Calculated properties

When CuSbS2 in P-1 is calculated with DD-r2SCANH, the theoretical largest spacing between adjacent energy levels near the Fermi level is 1.627 eV and the theoretical ε(lowest unoccupied) − ε(highest occupied) is 1.627 eV. In the lab, CuSbS2 (phase not stated) shows a band gap of 1.55 eV (300 K, indirect, optical absorption).
We ran r²SCAN on a tin dopant on an aluminum site in Au₅Al₂ intermetallic in P1̄, No. 2 (sublattice concentration 1/8) and found that its average DOS within approximately ±0.4 eV of the Fermi level is 0.249 states/eV per atom.
When CsRb₃Ir₂Cl₂Br₁₀ in Pmm2, No. 25 is calculated with GGA-PBEsol, the E_form is -1.15 eV per atom.
We ran rVV10 on an antimony dopant on a selenium site (next to 1 Cr and 2 V) in vanadium chromium selenide V₃CrSe₈ in R3̄m, No. 166 (sublattice concentration 1/16) (remark: doubtful) and found that its a-axis lattice constant is 6.806 Å, its length of lattice vector c is 19.23 Å, its ⟨d_NN⟩ (dopant site, 3-fold coordination) is 2.808 Å and its volume change per atom is 1.593 %.
When a (110)-oriented surface of PtCuAl intermetallic in F4̄3m, No. 216 (6.1 Å thin film) is calculated with vdW-DF-cx, the average DOS within approximately ±0.2 eV of the Fermi level is 0.316 states/eV per atom.
When Ti₈Pb₃SiN₄ in R3̄m, No. 166 is calculated with GGA-PBEsol, the average volume per atom is 14.3 Å³ per atom.
We ran MS2 on a (100)-oriented surface of yttrium scandium nitride YSc₄N₅ in I4/m, No. 87 (14.4 Å thin film) and found that its E_vac − E_CBM is 2.98 eV.
We ran HSE on a neutral Ga vacancy (site 2 of 3) in InGa2P3 in P2 (24-atom cell) (remark: doubtful: a missing or small moment may come from starting with too little spin, or none) and found that its theoretical ε(lowest unoccupied) − ε(highest occupied) is 0.000 eV.
We ran GGA-PBEsol on LaYO₂Te in I4mm, No. 107 and found that its E_form is -3.02 eV per atom.
We ran GGA-PBEsol on MnAuAg intermetallic in I4mm, No. 107 and found that its net spin moment is 1.33 μB per atom.
When RbSrSb in P4/nmm is calculated with HSE, the average volume per atom is 46.2 Å³ per atom.
When a silicon dopant on a gallium site (next to 6 Mg and 3 Sc) in MgScGa intermetallic in P31m, No. 157 (sublattice concentration 1/9) is calculated with LDA (remark: doubtful: it includes the strain energy of another functional's geometry), the substitution energy is 0.27 eV.
We ran TM on Ti₅PtZn₂ intermetallic in I4/mmm, No. 139 and found that its average DOS within approximately ±0.2 eV of the Fermi level is 1.125 states/eV per atom.
When Ta₃Cr intermetallic in P4/mmm, No. 123 is calculated with GGA-PBEsol, the average DOS within approximately ±0.4 eV of the Fermi level is 1.154 states/eV per atom.
When the (100) surface of Ti8AlSb2 in C2/m (13.3 Å film) is calculated with PET-MAD-S 1.6 (machine-learned potential), the γ_surf is 1.43 J m-2.
We ran GGA-PBEsol on the zirconium tantalum silicide ZrTaSi in I4/mmm, No. 139 (remark: without LO-TO splitting) and found that its highest optical phonon frequency at Γ is 355 cm-1.